First-principles data

Q: What does r²SCAN+rVV10 give for tetragonal BaAlGeF (P4/nmm, no. 129)?
A: The spectral width of the hyperbolic region is 0.14 eV, the CIELAB chroma is 14, the lightness in CIE L*a*b* colour space is 65, the a* is 2, the b* value is -14 and the solar absorptance of a flat surface is 68 %.

Task: estimate the DFT-r2SCAN result for tetragonal Mg2ZrSn (P4/nmm, no. 129).
Answer: spectral width of the hyperbolic region 0.00 eV, CIELAB chroma 6, lightness in CIE L*a*b* colour space 78.5, a* 0.00, b* value -6 and smallest principal plasma frequency ħω_p 3.65 eV

Q: What does r²SCAN+rVV10 give for chalcopyrite CdSnSb2?
A: The spectral width of the hyperbolic region is 0.00 eV, the CIELAB chroma is 5, the lightness in CIE L*a*b* colour space is 67.6, the a* is 1, the b* value is -5 and the solar absorptance of a flat surface is 58 %.

Task: estimate the DFT-r2SCAN result for stannite Cu2HgSnTe4.
Answer: spectral width of the hyperbolic region 0.00 eV, CIELAB chroma 2, lightness in CIE L*a*b* colour space 64.5, a* 1, b* value -1 and solar absorptance of a flat surface 64 %